DFT results

rev-vdW-DF2 predicts that SiH3 adsorbed on Si-terminated tetragonal MoSi2(112) precovered with 6.5 Br per nm² (1.24 nm² cell) (remark: the surface itself rearranges; the layer rearranges into a higher form than its reference, and a lower one may exist; the layer has a lower arrangement that the search missed) has a nearest-neighbour distance from adsorbate Si to surface Si of 2.36 Å and a longest intra-adsorbate Si-H bond length of 1.50 Å.

rev-vdW-DF2 predicts that SiH3SiH2 adsorbed on Si-terminated C54-TiSi2(111) precovered with 3.9 (Cp) per nm² (lateral cell area: 1.82 nm²) (remark: the surface itself rearranges; the layer has a lower arrangement that the search missed) has a nearest-neighbour distance from adsorbate Si to surface Si of 2.35 Å, a closest Si(ads)–Ti(surf) contact of 2.95 Å, a closest H(ads)–Ti(surf) contact of 1.98 Å, a longest intra-adsorbate Si-H bond length of 1.56 Å and an internal Si-Si bond length of the adsorbate of 2.38 Å.